[DFT-LDA] tetragonal LiRaCl3 [P4/mbm]: TD-DFT optical penetration depth δp at λ = 30.4 nm = 154.5 nm, TD-DFT optical penetration depth δp at λ = 58.4 nm = 7.8 nm, reflectivity at 30.4 nm (TDDFT) = 0.38 %, reflectivity at 58.4 nm (TDDFT) = 18.2 %, optical penetration depth at 30.4 nm divided by that at 58.4 nm = 19.9